rhombohedral Cu₂CrI₆ (R3) by rev-vdW-DF2+SOC → magnetization M 0.31 μB/atom